Task: estimate the r2SCAN result for LiPaCu₂P₂ (space group P3̄m1, no. 164).
Answer: shear modulus μ 62 GPa and elastic modulus 147 GPa

Task: estimate the r2SCAN result for IrPb₂ (space group I4/mcm, no. 140).
Answer: shear modulus μ 31 GPa and elastic modulus 85 GPa

Task: estimate the r2SCAN result for YPtP (space group P6₃/mmc, no. 194).
Answer: shear modulus μ 55 GPa and elastic modulus 146 GPa

Q: What does r2SCAN+rVV10 give for K₂Na₂WO₅ (space group C2/m, no. 12)?
A: The shear modulus μ is 20 GPa and the elastic modulus is 54 GPa.

Task: estimate the r2SCAN result for LuFe₂Si₂ (space group I4/mmm, no. 139).
Answer: shear modulus μ 69.6 GPa and elastic modulus 178 GPa

Q: What does PBE give for EuB₆ (space group Pm3̄m, no. 221)?
A: The shear modulus μ is 105.4 GPa and the elastic modulus is 257 GPa.

Task: estimate the r2SCAN result for vacancy-ordered double perovskite Cs₂PtCl₆.
Answer: shear modulus μ 7 GPa and elastic modulus 18 GPa

Q: What does r2SCAN give for LiCa₂Si₂ (space group P4/mbm, no. 127)?
A: The shear modulus μ is 28 GPa and the elastic modulus is 69 GPa.

Task: estimate the r2SCAN+rVV10 result for RbSc2F7 (space group Cmmm).
Answer: shear modulus μ 44 GPa and elastic modulus 113 GPa

Q: What does r2SCAN+rVV10 give for K2NiO2 (space group I4/mmm)?
A: The shear modulus μ is 17 GPa and the elastic modulus is 44 GPa.

Q: What does r2SCAN give for Li₂MgCl₄ (space group Imma, no. 74)?
A: The shear modulus μ is 14.4 GPa and the elastic modulus is 38 GPa.

Task: estimate the r2SCAN+rVV10 result for CsVI3 (space group P63/mmc).
Answer: shear modulus μ 7 GPa and elastic modulus 19 GPa

Task: estimate the r2SCAN result for IrInSn (space group P4/nmm, no. 129) (without spin polarization).
Answer: shear modulus μ 35 GPa and elastic modulus 97 GPa

Task: estimate the r2SCAN result for ThCoC₂ (space group Amm2, no. 38).
Answer: shear modulus μ 98 GPa and elastic modulus 252 GPa

Q: What does r2SCAN+U give for MoPO₄ (space group Cmcm, no. 63)?
A: The shear modulus μ is 59 GPa and the elastic modulus is 151 GPa.

Q: What does r2SCAN give for GdPd₃ (space group Pm3̄m, no. 221)?
A: The shear modulus μ is 57 GPa and the elastic modulus is 149 GPa.

Task: estimate the r2SCAN result for Ce3Np2O10 (space group R-3m).
Answer: shear modulus μ 74 GPa and elastic modulus 197 GPa

Q: What does r2SCAN+rVV10 give for Tl₄BaTe₃ (space group R3̄m, no. 166)?
A: The shear modulus μ is 13 GPa and the elastic modulus is 33 GPa.

Task: estimate the r2SCAN+rVV10 result for Zn₂Al₂S₅ (space group R3̄m, no. 166).
Answer: shear modulus μ 26.1 GPa and elastic modulus 66.2 GPa

Task: estimate the r2SCAN result for LuHfAs₂ (space group P4̄m2, no. 115) (without spin polarization).
Answer: shear modulus μ 12 GPa and elastic modulus 34 GPa

Q: What does PBE give for A15 Mo3Sn (space group Pm-3n)?
A: The shear modulus μ is 102 GPa and the elastic modulus is 264 GPa.

Q: What does r2SCAN give for BiIrSe (space group Pmn2₁, no. 31)?
A: The shear modulus μ is 65 GPa and the elastic modulus is 166 GPa.

Task: estimate the r2SCAN result for hexagonal LaBr₃ (space group P6₃/m, no. 176).
Answer: shear modulus μ 15 GPa and elastic modulus 39 GPa

Q: What does r2SCAN give for TiTa3B2N2 (space group Pmmn)?
A: The shear modulus μ is 193 GPa and the elastic modulus is 480 GPa.

Task: estimate the PBE result for rocksalt ZrN.
Answer: shear modulus μ 148 GPa and elastic modulus 371 GPa
As measured, ZrN (Fm-3m) has a shear modulus of 159 GPa (NaCl type) and a Young's modulus of 500 GPa (cubic).

Task: estimate the PBE result for HoB₂C₂ (space group P4/mbm, no. 127).
Answer: shear modulus μ 127 GPa and elastic modulus 309 GPa

Q: What does r2SCAN+rVV10 give for Na₈Li₁₅F₂₃ (space group P1̄, no. 2)?
A: The shear modulus μ is 21.5 GPa and the elastic modulus is 54.3 GPa.

Task: estimate the r2SCAN result for CaZnPb (space group P63mc).
Answer: shear modulus μ 35 GPa and elastic modulus 84 GPa

Task: estimate the r2SCAN result for Ti₂Tl₂C (space group P6₃/mmc, no. 194).
Answer: shear modulus μ 59.3 GPa and elastic modulus 149 GPa

Task: estimate the r2SCAN result for BaSc₂OF₆ (space group Cmcm, no. 63).
Answer: shear modulus μ 46 GPa and elastic modulus 119 GPa

Task: estimate the r2SCAN result for Li₄RuO₅ (space group I4/m, no. 87).
Answer: shear modulus μ 75.5 GPa and elastic modulus 180 GPa

Task: estimate the r2SCAN+U result for Na₄Mn₂(P₂O₇)F₆ (space group P2/c, no. 13).
Answer: shear modulus μ 23 GPa and elastic modulus 60 GPa